formula	symmetry	case	functional	remark	result
Pt8CuMn	P4/m, tetragonal	-	mBEEF	not the ground state	calculated bandgap energy 0.00 eV
ordered In0.5Ga0.5S	P2_1/m, monoclinic	-	r²SCAN+SOC	-	E_f -0.63 eV per atom
FeNiCo	Imm2, orthorhombic	-	PBEsol	-	E_f 0.01 eV per atom
GaCu2BaS4	I-42m, tetragonal	-	r2SCAN	doubtful	phonon-induced electrical resistivity parallel to the basal plane at room temperature 115.8 uOhm cm; ρ_ph(300 K) along c 289.0 uOhm cm; total EPC strength λ 0.611; 300 K electron mean free path 2.664 nm
GaCu5	Cmmm, orthorhombic	-	HSE06	without LO-TO splitting	ω_max(Γ) 221 cm-1
PbRbSbCl6	P312, trigonal	P = 1 GPa	r2SCAN	-	lowest ω_opt(Γ) (< 0 if imaginary) -42.06 cm-1; mean electronic dielectric constant ε_∞ 3.282; mean long-wavelength refractive index 1.812; n_e − n_o -0.159
KAlSeTe	I212121	-	SOGGA	-	directionally averaged hole effective mass (harmonic mean) 0.592 m₀
Zn2AgNi2Ca	P-3m1, trigonal	-	PBEsol	-	incompressibility 78 GPa
BeCdSSe	P3m1, trigonal	-	r2SCAN	-	lowest ω_opt(Γ) (< 0 if imaginary) 28.53 cm-1; mean electronic dielectric constant ε_∞ 5.563; mean long-wavelength refractive index 2.359; n_e − n_o 0.117
IrBaAgH6	F-43m, cubic	-	PBEsol+D3(BJ)-ATM	-	CBM effective mass 0.60 m₀
Sn2SSeTe2	C2, monoclinic	-	PBEsol	-	directionally averaged hole effective mass (harmonic mean) 0.203 m₀; G_VRH 12.33 GPa; E_VRH 31.07 GPa; Poisson's ratio (Voigt–Reuss–Hill average) 0.260; longitudinal sound velocity v_l (polycrystalline) 2.615 km/s
CuAg2W	I4/mmm, tetragonal	-	HSE06	-	density of electronic states g(E) within roughly 0.2 eV on either side of the Fermi level 0.521 states/eV per atom; ⟨v_F⟩ 4.258 10⁵ m/s